crystal	system	theory	remark	result
encounter complex of RhCl(PF3) and NH3 en route to the oxidative-addition product RhH(NH2)Cl(PF3) in the gas phase	triplet	ωB97X-D3(BJ)	-	N–H distance (bond broken in the reaction) 1.02 Å; Mayer bond index of the N-H bond that the reaction cleaves 0.97; separation of the rhodium and nitrogen atoms between which the reaction forms a bond 2.29 Å; Rh-N Mayer bond order (bond formed by the reaction) 0.32; separation of the rhodium and hydrogen atoms between which the reaction forms a bond 2.66 Å; Rh-H Mayer bond order (bond formed by the reaction) 0.00
atomic F adsorbed on fluorinated rutile TiO2(110), with 5.2 terminal F and 5.2 bridging F per nm²	coverage 0.87 per nm²	r2SCAN+rVV10	the surface is metastable, as it has a lower form; a bond of the surface opens	minimum F-Ti distance between adsorbate F and surface Ti 1.74 Å